Within r2SCAN+SOC, Au2SnBi [Pmmn] is found to have a density of electronic states g(E) within roughly 0.2 eV on either side of the Fermi level of 0.394 states/eV per atom.

the CaPd₂Sn(001) surface [Pmmn, no. 59] (d_slab = 10.6 Å) was studied in HSE06, where its computed band-gap energy equals 0.00 eV.

Pd₄Bi₄Te₃Se [R3, no. 146] was studied in optB88-vdW, where its computed band-gap energy equals 0.00 eV.

Within PBEsol, a neutral N-site vacancy (site 1 of 5) in Hf₂Nb₄CN₅ [P3m1, no. 156] (supercell size: 48 atoms) is found to have a density of electronic states g(E) within roughly 0.4 eV on either side of the Fermi level of 0.340 states/eV per atom.

A sheet of NiSe [R-3m] (2 layers) was studied in r2SCAN+D3(BJ), where its cleavage energy E_cl equals 0.59 J m⁻².

Within LDA, CsLi₂BiBr₆ [R3̄, no. 148] is found to have a hole eff. mass (directional harmonic avg.) of 1.984 m_0.

Ta₂Se₉ [P1̄, no. 2] was studied in vdW-DF2, where its computed largest gap near E_F equals 0.515 eV and its computed ε(lowest unoccupied) − ε(highest occupied) equals 0.515 eV.

La3CoGa3Ge2 [P31m] was studied in r2SCAN, where its density of electronic states g(E) within roughly 0.4 eV on either side of the Fermi level equals 0.409 states/eV per atom, its degree of spin polarisation around E_F equals 13.89 % and its max. atomic spin moment m_s equals 0.866 μ_B.